First-principles data

Task: estimate the optB88-vdW//r²SCAN+rVV10 result for the reaction RuO4 → RuO3* + O* at a full inhibitor layer of pyridine (bound by pyridine → pyridine*; 2.5 per nm²) on clean Ru(0001) surface (surface cell area 1.57 nm²) (remark: not checked against measurements; other bonds change too).
Answer: ΔE_rxn (separated reactants → adsorbed products) -3.09 eV

Task: estimate the RPBE//r²SCAN+rVV10 result for the reaction SiH2* → SiH* + H* (decomposition of an adsorbed fragment; the group's H moves to a surface Si atom that is bonded to its site) bridging neighbouring atoms of two dimers in one row (Si and Ge) on otherwise unpassivated Si(001)-(2×1) (2.36 nm² supercell) (remark: not checked against measurements; a state with two lone dangling bonds may have a lower, spin-polarized form).
Answer: energy of the products relative to the reactants -0.02 eV

Task: estimate the optB88-vdW//rev-vdW-DF2 result for the elementary step CH2OH* + * → CH2* + OH* on Pt(111) (remark: not checked against measurements).
Answer: reaction energy E_rxn, non-interacting separate adsorbates 0.64 eV

Task: estimate the r²SCAN on r²SCAN+rVV10 geometries result for the reaction Si-F + HF → Si-F + HF of one molecule with one Si-F bond in fluorosilicate glass (SiOF) with 7% F (modelled as Si36F8O68) (at one 1.58 Å bond picked as typical, with the attacked Si bonded to F at 1.58, O at 1.60, O at 1.61 and O at 1.61 Å, and the leaving F to 1 Si) (remark: the same calculation in r2SCAN+rVV10 missed its lab check on reaction energies; the glass is a bond-switching model; an exchange, so it measures only a rearrangement of the glass).
Answer: overall reaction energy from the separated molecule and glass to the reacted glass and gaseous by-product (negative if exothermic) 0.00 eV

Q: What does r²SCAN+rVV10 give for the reaction HfCp(OMe)3 → C8H13HfO3* + H* (by C-H scission; HfCp(OMe)3 = (cyclopentadienyl)trimethoxohafnium) on clean Cu(111) surface (surface cell area 0.88 nm²) (remark: not checked against measurements)?
A: The reaction energy from the separated reactants to the adsorbed products, with the surface annealed is -1.22 eV.

Q: What does rev-vdW-DF2 give for loss of N(CH3)2 from surface-bound AlH2(N(CH3)2), giving AlH2* + N(CH3)2*, on Al/Rh-terminated RhAl(110) (remark: this method puts whole depositions too far uphill)?
A: The reaction energy E_rxn, non-interacting separate adsorbates is 0.69 eV.

Task: estimate the optB88-vdW//rev-vdW-DF2 result for the reaction TiI4* + SiCl3* → TiI3* + SiCl3I* on Si-terminated TiSi(210) (axes b < c < a) (remark: this method puts whole depositions too far uphill).
Answer: reaction energy E_rxn, non-interacting separate adsorbates 1.50 eV

Task: estimate the rev-vdW-DF2 result for the reaction HfH* → Hf* + H* on Hf/N-terminated HfN(100) (remark: this method puts whole depositions too far uphill; the program warned about an electronic state).
Answer: reaction energy E_rxn, non-interacting separate adsorbates 0.68 eV

Q: What does optB88-vdW//rev-vdW-DF2 give for the reaction SiClI* → SiI* + Cl* on Si-terminated NiSi2(111) (remark: not checked against measurements)?
A: The reaction energy E_rxn, non-interacting separate adsorbates is -0.33 eV.

Task: estimate the r²SCAN+rVV10 result for the reaction N-H* + Hf(NMe2)4 → N-Hf(NMe2)3* + HNMe2 (Hf(NMe2)4 = tetrakis(dimethylamido)hafnium) at a full inhibitor layer of HCOOH (bound by HCOOH + NH2* → CHO2* + NH3; 4.3 per nm²), less one molecule per cell, on NH2/NH-terminated amorphous Si3N4 (4.3 NH2/nm², 4.3 NH/nm²) (surface cell area 1.16 nm²) (remark: not checked against measurements; its edge-sharing tetrahedra may be unusually reactive; one patch of a glass that a learned potential made; other bonds change too; the separated products may be too high; the slab has a lower form).
Answer: energy of the separated products relative to the separated reactants -1.84 eV

Q: What does r²SCAN+rVV10 give for the reaction P=O + NH3 → P(NH2)-OH of one molecule with one P=O bond in borophosphosilicate glass (Si28B6P4O75, B:P:Si = 3:2:14) (at one 1.45 Å bond picked for a low transition state, with the attacked P bonded to O at 1.45, O at 1.56, O at 1.57 and O at 1.58 Å, and the double bond's O to P at 1.45 Å, the 2nd of 2 such) (remark: this method missed its lab check on reaction energies; the glass is a bond-switching model)?
A: The E(product) − E(empty glass) − E(free molecule) is 0.35 eV.

Task: estimate the optB88-vdW//rev-vdW-DF2 result for the reaction Al(CH3CH(CH2)CH3)2(CH2CHCH2)* → Al(CH3CH(CH2)CH3)2* + CH2CHCH2* on Al/Ni-terminated NiAl(110) (remark: this method puts whole depositions too far uphill).
Answer: reaction energy E_rxn, non-interacting separate adsorbates -0.38 eV